{"formula": "titanium monosilicide (TiSi)", "sg": "#62", "case": "Fe_{Si}", "xc": "PBEsol on r2SCAN geometries", "remark": "not checked against measurements", "dissolution energy of Fe with elemental bulk Fe and Si as reference states [eV]": 1.67}